Computed values

* amorphous SiO2 surface with an OH density of 4.1 nm⁻², reaction [C8H18O3P]* + Mo(CO)6 → [C8H18O3P]Mo(CO)5* + CO at a full inhibitor layer of octylphosphonic acid (bound by OctPO3H2 + OH* → PC8H18O3* + H2O; 4.1 per nm²), less one molecule per cell,, lateral cell area: 1.45 nm²: rev-vdW-DF2//r2SCAN+rVV10 (remark: not checked against measurements; an unconfirmed saddle; one patch of a glass that a learned potential made; the reference layer relaxed to a lower form; the slab has a lower form) saddle-point energy relative to the isolated reactants 1.59 eV, reaction barrier from the adsorbed state 2.02 eV
* Si(110), with one H on each top Si atom, reaction Si-H* + HfCp(NMe2)3 → Si-Hf(C5H5)(NMe2)2* + HNMe2 (HfCp(NMe2)3 = (cyclopentadienyl)tris(dimethylamido)hafnium), 1.25 nm² cell, gas at 10 Pa: transition-state theory on ωB97M-V//r2SCAN+rVV10 (remark: r2SCAN+rVV10 missed its lab check on sticking probabilities; a higher saddle may lie on the way) activation energy for reaction out of the adsorbed state from the Arrhenius equation at 250 °C 0.88 eV, log10 of the forward rate constant from the adsorbed state (s⁻¹) at 250 °C 3.9, log10 of the reactive sticking probability at 250 °C -8.9
* TiN (100), bare, reaction [C4H9S]* + GaMe3 → Me* + [C4H9S]GaMe2 (GaMe3 = trimethylgallium) at a full inhibitor layer of butanethiol (bound by BuSH → C4H9S* + ½ H2; 5.6 per nm²), supercell area 1.78 nm², p_gas = 10 Pa: transition-state theory on rev-vdW-DF2//r2SCAN+rVV10 (remark: not checked against measurements; from a constrained structure, not a true saddle; the products lie above the transition state; the reference layer relaxed to a lower form; the top may be a constrained point on the way into the layer; with estimated vibrations) log10 of the reactive sticking probability at 250 °C -23.4
* amorphous Al2O3 with 7.2 OH per nm², reaction [C8H18O3P]H* + MoCl5 → [C8H18O3P]MoCl4* + HCl at a full inhibitor layer of octylphosphonic acid (bound by OctPO3H2 → OctPO3H2*; 4.5 per nm²), 1.11 nm² cell: optB88-vdW//r2SCAN+rVV10 (remark: not checked against measurements; a chelated product may be lower; one patch of a glass that a learned potential made; the reference layer relaxed to a lower form; the slab has a lower form) reaction energy between isolated reactants and isolated products 1.72 eV
* amorphous HfO2 surface with an OH density of 6.7 nm⁻², reaction Hf(NEtMe)4 → HfC12H32N4(H)* (in which the surface's O-H bond parts, with what it took from the surface in brackets; Hf(NEtMe)4 = tetrakis(ethylmethylamido)hafnium) at a full inhibitor layer of ethanol (bound by EtOH + OH* → C2H5O* + H2O; 5.9 per nm²), less one molecule per cell,, lateral cell area: 1.19 nm²: optB88-vdW//r2SCAN+rVV10 (remark: not checked against measurements; an unconfirmed saddle; crowded by its periodic images; one patch of a glass that a learned potential made) reaction barrier from the adsorbed state 0.70 eV
* clean Mo(110), reaction Mo(CO)6 → Mo(CO)6* (between the inhibitors) at a full inhibitor layer of iodoethane (bound by EtI → C2H5* + I*; 2.6 per nm²), less one molecule per cell,, lateral cell area: 1.54 nm²: r2SCAN+rVV10 (remark: not checked against measurements; the inhibitors move aside, over an unknown barrier) reaction energy before product desorption, relative to the separated reactants -4.23 eV
* clean Ru(10-10), full inhibitor layer of (dimethylamino)trimethylsilane (bound by SiMe3(NMe2) → SiC5H14N* + ½ H2), 0.92 nm² slab cell, inhibitor loading 2.2 molecules/nm²: rev-vdW-DF2//r2SCAN+rVV10 (remark: r2SCAN+rVV10 missed its lab check on layers' densities and losses; its electronic state is in doubt) mean energy of reaction per molecule -1.00 eV
* amorphous Si3N4 with 4.3×10¹⁴ cm⁻² NH2 and 4.3×10¹⁴ cm⁻² NH, reaction [C6H5O]* + Hf(NMe2)4 → NMe2* + [C6H5O]Hf(NMe2)3 (Hf(NMe2)4 = tetrakis(dimethylamido)hafnium) at a full inhibitor layer of phenol (bound by phenol → C6H5O* + H*; 1.7 per nm²), supercell area 1.16 nm², p_gas = 10 Pa: transition-state theory on ωB97M-V//r2SCAN+rVV10 (remark: not checked against measurements; from a constrained structure, not a true saddle; its edge-sharing tetrahedra may be unusually reactive; one patch of a glass that a learned potential made; the slab has a lower form; with estimated vibrations) log10 of net reaction events per site per second at 150 °C, disregarding competing reactions -12.0, log10 of net reaction events per site per second at 250 °C, disregarding competing reactions -10.6, log10 of net reaction events per site per second at 350 °C, disregarding competing reactions -9.7
* clean W(110), reaction Hf(NMe2)4 → Hf(NMe2)3* + NMe2* (Hf(NMe2)4 = tetrakis(dimethylamido)hafnium) at a full inhibitor layer of diethyl disulfide (bound by Et2S2 → 2 C2H5S*; 2.7 per nm²), less one molecule per cell,, lateral cell area: 1.48 nm²: rev-vdW-DF2//r2SCAN+rVV10 (remark: not checked against measurements; an unconfirmed saddle; the inhibitors move aside, over an unknown barrier; the reference layer relaxed to a lower form) saddle-point energy relative to the isolated reactants -0.09 eV, reaction barrier from the adsorbed state 0.70 eV, shift of the transition-state energy by the inhibitor, inhibited less uninhibited surface, each at its best site 2.92 eV
* clean Cu(110), reaction C5H14NSi* → CH2* + C4H12NSi* at a full inhibitor layer of (dimethylamino)trimethylsilane (bound by SiMe3(NMe2) → SiC5H14N* + ½ H2; 1.9 per nm²), lateral cell area: 1.08 nm²: optB88-vdW//r2SCAN+rVV10 (remark: r2SCAN+rVV10 missed its lab check on layers' densities and losses; the products may lie far above their lowest places) ΔE_rxn (adsorbed products) 1.27 eV
* clean NiSi(010) (Pnma setting, b the shortest axis), bis(cyclopentadienyl)ruthenium adsorbed, lateral cell area: 1.13 nm²: optB88-vdW//r2SCAN+rVV10 (remark: not checked against measurements; the adsorbed molecule has a nearly broken bond; the slab has a lower form) molecular adsorption energy (negative if bound) -2.01 eV